Crystal & Symmetry & Case & Functional & Remark & Result \\
\hline
TlGaTe$_{2}$ & - & free-standing 2D crystal, uniaxial ΔL/L$_{0}$ = +1.5% along the in-plane direction orthogonal to a shortest lattice vector & PET-OMat-S+D3(BJ) (machine-learned potential) & - & energy relative to the unstrained structure 1.104 meV per atom; 2D uniaxial stress σ (positive in tension) 0.596 N/m \\
WMoSe$_{4}$ & - & free-standing 2D crystal, +1% equibiaxial in-plane strain & Stillinger-Weber (force field) & - & energy relative to the unstrained structure 2.910 meV per atom; mean normal membrane stress (tension positive) 1.422 N/m \\
In5Cl9 & R-3c & +2.4% biaxial strain in the (0001) plane & DFT (PBEsol) & - & energy relative to the unstrained structure 2.701 meV per atom; average in-plane stress (tensile positive) 0.734 GPa \\
ZrI4 & P-43m & -1% biaxial strain in the (001) plane & CHGNet 0.3.0+D3(BJ) (machine-learned potential) & - & energy relative to the unstrained structure 0.274 meV per atom; average in-plane stress (tensile positive) -0.108 GPa \\
BN & P-6m2 & +1.5% biaxial strain in the (0001) plane & GFN1-xTB (tight binding) & - & energy relative to the unstrained structure 13.37 meV per atom; average in-plane stress (tensile positive) 14.91 GPa \\
Cd$_{3}$SeTe$_{2}$ & Cm, No. 8 & -0.5% axial strain in the [001] direction & MACE-MPA-0 (machine-learned potential) & - & energy relative to the unstrained structure 0.053 meV per atom; σ$_{uniaxial}$ (tensile > 0) -0.098 GPa \\
beta-NaFeO2-type MgSiN$_{2}$ & - & +1.2% axial strain in the [010] direction & PET-OMat-S (machine-learned potential) & - & energy relative to the unstrained structure 1.009 meV per atom; σ$_{uniaxial}$ (tensile > 0) 2.465 GPa \\
Al3PAs2 & I-4m2 & +0.75% uniaxial strain along [100] & PBE+D3(BJ) & - & energy relative to the unstrained structure 0.442 meV per atom; σ$_{uniaxial}$ (tensile > 0) 0.855 GPa \\
TaVO$_{5}$ & P2/m, No. 10 & +2% biaxial strain parallel to (001) & PET-MAD-S 1.6 (machine-learned potential) & doubtful: it relaxed to a cell whose proportions differ from the given one's by over 8% & energy relative to the unstrained structure 2.327 meV per atom; average in-plane stress (tensile positive) 1.161 GPa \\
Ag$_{2}$TeO$_{3}$ & C2/m, No. 12 & -1% axial strain in the [100] direction & DFT (PBE) & - & energy relative to the unstrained structure 0.064 meV per atom; σ$_{uniaxial}$ (tensile > 0) -0.101 GPa \\
MoCSi & I4mm & -1.6% biaxial strain in the (001) plane & PET-OMat-S (machine-learned potential) & - & energy relative to the unstrained structure 3.548 meV per atom; average in-plane stress (tensile positive) -2.324 GPa \\
Ba$_{2}$SrHfTi$_{2}$O$_{9}$ & Cmmm, No. 65 & -2% biaxial strain parallel to (001) & r2SCAN meta-GGA & doubtful & energy relative to the unstrained structure 13.42 meV per atom \\